| compound | case | functional | remark | isotropic hyperfine coupling constant of ¹⁷⁷Hf [MHz] | dipolar ¹⁷⁷Hf hyperfine coupling constant T (A∥ = a_iso + 2T) [MHz] |
|---|---|---|---|---|---|
| m-HfO₂ | O vacancy defect adjacent to Ti replacing Hf (Vac_O–Ti_Hf), charge 0, spin 1, on the O site with 3 Hf at a mean 2.08 Å, about C1 symmetry, nucleus: Hf with 7 O at 2.06 to 2.26 Å, 3.33 Å from the atom with the most spin | HSE | hardly checked against measurements for such a metal; the isotropic part lacks core polarization | 7.19 | -0.20 |